[HSE06 on r²SCAN geometries] reduced-density amorphous InGaZnO₄ (ρ = 5.53 g cm⁻³), Zn atom (bonded to 4 O; 3.11 Å from the defect) at an O vacancy (charge 0; the missing O was bonded to 1 In, 1 Ga and 1 Zn; nearest metals Ga at 1.6 Å, In at 1.8 Å, Zn at 1.9 Å, Zn at 3.1 Å and Zn at 3.1 Å) (remark: such values missed their lab check; a learned potential made the glass; includes a lasting rearrangement of the glass): zinc-67 quadrupolar coupling C_Q = -17.9 MHz
[DFT (r2SCAN)] amorphous indium gallium zinc oxide with an atomic ratio of In:Ga:Zn = 5:1:6, Zn atom (neighbours O at 1.93, 1.94 and 2.05 Å; H at 1.66 Å; nearest metal Zn at 2.92 Å; 1.66 Å from the defect) at interstitial H (charge -1; as H on metal; nearest metals Zn at 1.7 Å, In at 2.0 Å, In at 2.6 Å, Zn at 3.0 Å and Ga at 3.1 Å) (remark: such values missed their lab check; a learned potential made the glass; usually not the lowest form at this charge): zinc-67 quadrupolar coupling C_Q = 9.2 MHz, EFG tensor asymmetry = 0.53
[LAK on r²SCAN geometries] amorphous In-Ga-Zn oxide (In:Ga:Zn = 5:1:3), Zn atom (bonded to 4 O; 3.83 Å from the defect) at an O vacancy holding one H (charge -1; as H on metal; the missing O was bonded to 1 Ga and 2 Zn; nearest metals In at 1.6 Å, In at 1.8 Å, Zn at 1.9 Å, Zn at 3.5 Å and In at 3.6 Å) (remark: such values missed their lab check; a learned potential made the glass; it may ionize in a larger cell; metals trap two of the electrons, and in HSE06 such forms are almost never as stable as charge +1; the sign means little, as η is near 1): zinc-67 quadrupolar coupling C_Q = 17.9 MHz
[HSE06 on r²SCAN geometries] amorphous indium gallium zinc oxide with an atomic ratio of In:Ga:Zn = 3:1:2, Zn atom (bonded to 5 O; 2.65 Å from the defect) at an O vacancy holding two H (charge +2; as one H on metal and a hydroxyl; the missing O was bonded to 2 In and 1 Ga; nearest metals In at 2.1 Å, In at 2.4 Å, Ga at 2.4 Å, Ga at 3.2 Å and Zn at 3.5 Å) (remark: such values missed their lab check; a learned potential made the glass): zinc-67 quadrupolar coupling C_Q = 25.6 MHz
[LAK on r²SCAN geometries] amorphous indium gallium zinc oxide with an atomic ratio of In:Ga:Zn = 1:2:1, Zn atom (bonded to 4 O; 3.87 Å from the defect) at interstitial H (charge +1; as a hydroxyl; nearest metals Zn at 2.4 Å, In at 2.6 Å, In at 2.6 Å, Ga at 2.9 Å and Ga at 3.0 Å) (remark: such values missed their lab check; a learned potential made the glass): zinc-67 quadrupolar coupling C_Q = 27.9 MHz
[LAK on r²SCAN geometries] amorphous indium gallium zinc oxide with an atomic ratio of In:Ga:Zn = 1:1:2, Zn atom (bonded to 4 O at 1.93 to 2.11 Å) (the higher in coupling of 2 such), defect-free, melt-quenched sample 4 (remark: such values missed their lab check; a learned potential made the glass; the sign means little, as η is near 1): zinc-67 quadrupolar coupling C_Q = 18.6 MHz
[HSE06 on r²SCAN geometries] amorphous In-Ga-Zn oxide (In:Ga:Zn = 2:1:1), Zn atom (bonded to 3 O; to 4 O without the defect; 1.79 Å from the defect) at an O vacancy (charge 0; the missing O was bonded to 3 In and 1 Zn; nearest metals Zn at 1.8 Å, In at 1.9 Å, In at 2.1 Å, In at 2.2 Å and In at 3.6 Å) (remark: such values missed their lab check; a learned potential made the glass; includes a lasting rearrangement of the glass): zinc-67 quadrupolar coupling C_Q = -19.1 MHz
[DFT (r2SCAN)] non-crystalline In-Zn oxide of metal composition In:Zn = 1:3, Zn atom (bonded to 4 O; 3.62 Å from the defect) at an O vacancy (charge 0; the missing O was bonded to 2 In and 2 Zn; nearest metals In at 1.4 Å, Zn at 2.1 Å, In at 2.7 Å, Zn at 3.2 Å and Zn at 3.3 Å) (remark: such values missed their lab check; a learned potential made the glass; includes a lasting rearrangement of the glass): zinc-67 quadrupolar coupling C_Q = 16.8 MHz, EFG tensor asymmetry = 0.68
[DFT (r2SCAN)] amorphous indium gallium zinc oxide with an atomic ratio of In:Ga:Zn = 1:3:2, Zn atom (bonded to 4 O; 3.68 Å from the defect) at an O vacancy (charge 0; the missing O was bonded to 2 In and 1 Ga; nearest metals Ga at 1.6 Å, In at 1.7 Å, In at 2.2 Å, Zn at 2.7 Å and Ga at 2.7 Å) (remark: such values missed their lab check; a learned potential made the glass): zinc-67 quadrupolar coupling C_Q = -16.6 MHz, EFG tensor asymmetry = 0.38